r2SCAN meta-GGA predicts that Al4AuNi7 (space group No. 6) has a ⟨d⟩ from the Au site to its 12 NNs of 2.622 Å.

DFT (PBEsol) predicts that Au8Fe2Nb (space group No. 12) has a ⟨d⟩ from the Au site to its 12 NNs of 2.847 Å.